compound & symmetry & system & theory & remark & result \\
\hline
rhombohedral Sc8CN3 & R-3m, rhombohedral & - & r²SCAN & - & volume 16.3 Å³ per atom \\
orthorhombic CsP7 & Pbcm, orthorhombic & (110) slab, terminated by 2 Cs, with P beneath & r2SCAN+rVV10 & - & tensile surface stress averaged over directions -0.1 N/m \\
tetragonal Ba4In2Te2Se5 & P4/mbm, tetragonal & In_Ba defect, site 4g at 0.15 0.66 0 & HSE & further charges may be stable & transition level above valence band (+1/-1) 1.04 eV; transition level below conduction band (+1/-1) 1.62 eV \\
triclinic silver dimolybdate & - & Ta_Mo defect, site 2i at 0.24 0.73 0.04 & r2SCAN with HSE06 band edges & - & unpaired electrons (charge 0) 1; unpaired electrons (charge -1) 0.00 \\
c-silicon & - & H_i–H_i complex & HSE & shallow levels aren't counted & only stable charge 0 e \\
monoclinic Ca2LuRuO6 & P2_1/c, monoclinic & (010) slab, O-terminated, with O and Ca beneath, from the bulk band edges & r²SCAN & - & ionization energy 5.78 eV \\
triclinic BiZn2VO6 & P-1, triclinic & H_i defect & r2SCAN with HSE06 band edges & - & zero phonon line (hole capture at charge 0) 3.09 eV; relaxation energy (hole capture at charge 0) 0.78 eV; mean phonon energy (hole capture at charge 0) 77 meV; lower bound on the Huang Rhys factor (hole capture at charge 0) 10.2; classical barrier to nonradiative capture (hole capture at charge 0) 1.70 eV; emission peak if radiative (hole capture at charge 0) 2.31 eV \\
4H-silicon carbide & - & As_Si–Al_Si complex & HSE & shallow levels aren't counted & only stable charge 0 e \\
tetragonal In2AlAs3 & I-4m2, tetragonal & V_Al^{×} defect, Al-rich & r2SCAN+rVV10 & - & unrelaxed formation energy 4.56 eV \\
TiP-type zirconium monophosphide & - & (10-11) slab, terminated by half a layer of P, with P and Zr beneath & r²SCAN & - & surface energy 1.60 J/m² \\
ZrS2 & R-3m & Hf on Zr's site, in the growth that favours it most & r2SCAN+rVV10 with HSE06 band edges & - & formation energy with Fermi level at valence band top (charge +2) 0.87 eV; formation energy with Fermi level at valence band top (charge 0) 0.00 eV \\
monoclinic hafnia & - & Y_Hf–Sn_Hf complex & HSE & the host may rearrange around Y_Hf(+1) & binding energy (positive if they attract) (Sn_Hf(0) + Y_Hf(+1) → Sn_Hf–Y_Hf(+1)) 0.24 eV \\
cubic cesium potassium antimonide & - & Ba_K defect, in the growth that favours it most & r2SCAN+rVV10 with HSE06 band edges & - & formation energy with Fermi level in mid gap 0.09 eV \\
monoclinic LaCoC2 & Cc, monoclinic & (110) slab, La-terminated, with C beneath & r²SCAN & - & work function 2.16 eV \\
cubic Cd4TeSe3 & P-43m, cubic & F_Te defect, in the growth that favours it most & r2SCAN+rVV10 with HSE06 band edges & further charges may be stable & formation energy with Fermi level in mid gap 0.77 eV \\
orthorhombic SbO(AsO4) & P2_12_12_1, orthorhombic & O_i defect, in the growth that favours it most & r2SCAN with HSE06 band edges & further charges may be stable & formation energy with Fermi level in mid gap 3.36 eV \\